Computed values

| compound | symmetry | case | theory | remark | result |
|---|---|---|---|---|---|
| BeCd3Se4 | P-43m | - | PET-MAD-S 1.6 (machine-learned potential) | - | Hill shear modulus 21.33 GPa; Young's modulus (Voigt–Reuss–Hill average) 56.59 GPa; elastic tensor component C$_{11}$ 72.61 GPa; elastic tensor component C$_{12}$ 45.29 GPa; elastic tensor component C$_{44}$ 28.76 GPa; Hill-averaged Poisson ratio 0.327 |
| antiperovskite Ni$_{3}$ZnN | - | O substituting for N, on 1 of 8 sublattice sites | r2SCAN | - | cell length a 3.736 angstrom; average distance from the dopant site to its 6 nearest neighbors 1.906 angstrom; relative variation of the volume per atom 0.473 % |
| LaYAl2 | Fm-3m | neutral B interstitial, 32-atom cell | OFR2 | - | electronic DOS in a window of about ±0.4 eV centered on the Fermi energy 0.522 states/eV per atom |
| ZrV$_{2}$Ga$_{4}$ | I4/mmm | (101)-oriented surface, 8.0 Å thick film | PBEsol | - | surface energy γ 1.76 J m-2 |
| Pd$_{3}$CuZn | Cmcm | (110)-oriented surface, 7.9 Å thick film | HSE12s | - | calculated band gap 0.00 eV |
| TiSnSe$_{2}$Te$_{2}$ | P2/m | neutral Sn-on-Ti antisite defect, 24-atom simulation cell, with respect to the elemental phases | HSE06+D3(BJ) | doubtful: it includes the strain energy of another functional's geometry | defect formation enthalpy ΔH$_{f}$ 2.01 eV |
| Ba2Mg4InGa3 | P-4m2 | - | PBEsol | - | electronic DOS in a window of about ±0.4 eV centered on the Fermi energy 0.647 states/eV per atom |
| CuInTe2 | Pmn21 | Mg substituting for Cu, 1 in 8 | PBEsol | doubtful | substitution energy E$_{sub}$ -0.83 eV |
| Hf3TaNb2C6 | C2/m | (010) surface, 4.8 Å film | r2SCAN | - | electronic DOS in a window of about ±0.2 eV centered on the Fermi energy 0.445 states/eV per atom |
| La6CuSe5 | C2/m | (010) surface, 12.7 Å film | HSE06 | - | work function Φ 2.56 eV |
| CsCuAs | C2/m | (010)-oriented surface, 6.2 Å thick film | vdW-DF-cx | - | EA 3.02 eV |
| Ba4BiSe2 | I41/amd | neutral Se vacancy, 28-atom cell | r2SCAN | - | avg. 1NN radial relaxation around the defect (+ outward, − inward) 0.012 angstrom; largest atomic shift in the host crystal 0.050 angstrom |